{"compound": "2H-YCuO₂", "system": "(112̄0) slab, t_film = 3.5 Å", "method": "GGA-PBEsol", "EA [eV]": 2.4}
{"compound": "rhombohedral BaRhPt₂Ga₄", "space_group": "R3̄m, no. 166", "system": "(101̄0) slab, t_film = 4.9 Å", "method": "r²SCAN+SOC", "remark": "doubtful: it includes the strain energy of another functional's geometry", "surface energy per unit area [J/m^2]": 1.1}
{"compound": "B2 RhIn", "system": "Ni substituting for Rh (Ni_{Rh}), Ni doping level: 6.25%", "method": "HSE12s", "density of states N(E) averaged over approximately E_F ± 0.4 eV [states/eV per atom]": 0.408}
{"compound": "C40 TiSi2", "space_group": "P6222", "method": "r²SCAN-L", "remark": "doubtful: it includes the strain energy of another functional's geometry", "enthalpy of formation [eV per atom]": -0.4, "expt.": "TiSi2 (Fddd): formation enthalpy -42.9 kcal/mol (298 K)"}
{"compound": "trigonal BaSr₄Nb₄O₁₅", "space_group": "P3m1, no. 156", "method": "HSE", "enthalpy of formation [eV per atom]": -3.1}
{"compound": "orthorhombic GaBNP", "space_group": "Pmc2₁, no. 26", "system": "Al substituting for B (Al_{B}), 1/8 substitution", "method": "HSE", "computed widest DOS gap near the Fermi level E_F [eV]": 1.496, "computed HOMO-LUMO gap [eV]": 1.496}
{"compound": "monoclinic HfTiV₈Si₆", "space_group": "C2, no. 5", "system": "neutral Si monovacancy (v_{Si}) (10-fold site), 32-atom host supercell", "method": "GGA-PBEsol", "density of states N(E) averaged over approximately E_F ± 0.4 eV [states/eV per atom]": 0.860}
{"compound": "orthorhombic ordered Cs₀.₅K₀.₅C", "space_group": "Pnma, no. 62", "system": "(010) slab, t_film = 11.7 Å", "method": "r²SCAN+SOC", "remark": "doubtful: it includes the strain energy of another functional's geometry", "surface energy per unit area [J/m^2]": 0.3}